Within rev-vdW-DF2, NH2 adsorbed on Ru(0001) precovered with 1.3 dmpd per nm² (1.59 nm² cell, dmpd: 2,4-dimethylpentadienyl) (remark: this method missed its lab check on clean surfaces; the clean surface's cell may differ in width) is found to have a change in adsorption energy relative to the clean surface (positive = weaker binding) of 0.12 eV.

Within RPBE//rev-vdW-DF2, RhCp(CO)2 adsorbed on Rh(111) precovered with 5.7 NH per nm² (lateral cell area: 1.57 nm²) (remark: the same calculation in rev-vdW-DF2 missed its lab check on clean surfaces; it may split as it lands) is found to have a change in adsorption energy relative to the clean surface (positive = weaker binding) of 0.94 eV.

H* on Mo(110) with 4.6 pre-adsorbed H* per nm² (lateral cell area: 1.75 nm²) was studied in RPBE//rev-vdW-DF2 (remark: the same calculation in rev-vdW-DF2 missed its lab check on clean surfaces; the clean surface's cell may differ in width), where its change in adsorption energy relative to the clean surface (positive = weaker binding) equals -0.03 eV.

SiHI2* on Si-terminated CoSi2(111) precovered with 16.1 Si*/nm² (lateral cell area: 1.12 nm²) was studied in RPBE//rev-vdW-DF2 (remark: the same calculation in rev-vdW-DF2 missed its lab check on clean surfaces; an adsorbed state may be short-lived), where its change in adsorption energy relative to the clean surface (positive = weaker binding) equals 0.22 eV.